Compound & Symmetry & Functional & Result \\
\hline
AlZn2Cr & #123 & r²SCAN & field gradient Vzz (Cr) 1.09 ×10²¹ V/m²; field gradient's asymmetry (Cr) 0.00; quadrupole coupling size (Cr) 3.97 MHz; highest NQR line (Cr) 1.98 MHz; field gradient Vzz (Zn) 2.90 ×10²¹ V/m²; field gradient's asymmetry (Zn) 0.33 \\
Ag2NaRb3As2 & #6 & r2SCAN+rVV10 & field gradient Vzz (Na) 0.93 ×10²¹ V/m²; field gradient's asymmetry (Na) 0.60; quadrupole coupling size (Na) 2.33 MHz; highest NQR line (Na) 1.23 MHz; field gradient Vzz (Ag) -20.4 ×10²¹ V/m²; field gradient's asymmetry (Ag) 0.24 \\
SiO2 & C2/c & r²SCAN & field gradient Vzz (Si) 0.56 ×10²¹ V/m²; field gradient's asymmetry (Si) 0.48 \\
YMg2Au3 & P-3m1 & r²SCAN & field gradient Vzz (Y) -2.20 ×10²¹ V/m²; field gradient's asymmetry (Y) 0.00 \\
RhCuGe2 & Pmc21 & r²SCAN & field gradient Vzz (Rh) 1.79 ×10²¹ V/m²; field gradient's asymmetry (Rh) 0.94; field gradient Vzz (Cu) -1.75 ×10²¹ V/m²; field gradient's asymmetry (Cu) 0.20; quadrupole coupling size (Cu) 9.33 MHz; highest NQR line (Cu) 4.70 MHz \\
Rb3AmP2O8 & #164 & r²SCAN & field gradient Vzz (P) -2.82 ×10²¹ V/m²; field gradient's asymmetry (P) 0.00 \\
Al3Cu2Sr2 & #12 & r²SCAN & field gradient Vzz (Sr) 8.89 ×10²¹ V/m²; field gradient's asymmetry (Sr) 0.95; quadrupole coupling size (Sr) 65.6 MHz; highest NQR line (Sr) 10.1 MHz; field gradient Vzz (Cu) 1.93 ×10²¹ V/m²; field gradient's asymmetry (Cu) 0.52 \\
AgTl2SbSe4 & #5 & r2SCAN+rVV10 & field gradient Vzz (Ag) -12.0 ×10²¹ V/m²; field gradient's asymmetry (Ag) 0.80; field gradient Vzz (Sb) 0.64 ×10²¹ V/m²; field gradient's asymmetry (Sb) 0.57; quadrupole coupling size (Sb) 8.46 MHz; highest NQR line (Sb) 2.40 MHz \\